Computed values

formula	symmetry	case	functional	remark	near-Fermi-level density of states (DOS, window half-width ≈ 0.4 eV) [states/eV per atom]
La2Pt4AlGe3	P-4m2	yttrium atom occupying a lanthanum lattice site (Y(La)), 1 in every 8 substituted	HSE	doubtful: the cells may differ in a second way, such as a distortion that only some of them made, so their differences needn't come from the stated change	0.392
Sn3Ge4	C2/m	-	r²SCAN	-	0.048